First-principles data

| Crystal | Case | Theory | Remark | Result |
|---|---|---|---|---|
| m-Hf₀.₅Zr₀.₅O₂ (011) slab in vacuum (P21/c, 8 cation layers) | Hf and Zr in alternate planes, with 2 H2O taken up on each face per 38 Å² cell | r2SCAN+rVV10 | not checked against measurements; sensitive to the arrangement of H; the k-mesh can miss a band edge | surface ionization potential on the side where the vacuum level lies higher 6.86 eV; IE (lower-E_vac face) 6.74 eV; electron affinity χ on the side with the higher vacuum level 2.47 eV; electron affinity of the surface with the lower vacuum level 2.34 eV; computed E_g (counting any surface states) 4.39 eV |
| t-HfO₂ (101) slab in vacuum (P42/nmc, 5 cation layers) | indexed on a 3.6 × 3.6 × 5.2 Å cell, with 4 × (O replaced by NH) on each face per 45 Å² cell | one-shot HSE06 on r2SCAN+rVV10 orbitals and geometries | this method missed its lab check; it may have no barrier to the lower form; sensitive to the arrangement of H; only metastable; the k-mesh can miss a band edge | IP (bulk VBM, average of both sides) 6.75 eV |
| unsupported c-ZrO₂(111) film (P4̄3m, 4 cation layers) | bare, held to its symmetry | one-shot HSE06 on r2SCAN+rVV10 orbitals and geometries | not checked against measurements; keeps its phase only while its symmetry is held; the k-mesh can miss a band edge | surface ionization potential on the side where the vacuum level lies higher 7.79 eV; IE (lower-E_vac face) 7.73 eV; electron affinity χ on the side with the higher vacuum level 2.39 eV; electron affinity of the surface with the lower vacuum level 2.33 eV; computed E_g (counting any surface states) 5.40 eV |